KY2Bi20Cu12O24Se10 in P4mm, (001) surface | r2SCAN (remark: on the K side of (001), next to Cu) | transition-state (TS) energy for CO<sub>2</sub> splitting at the r2SCAN level: -0.20 eV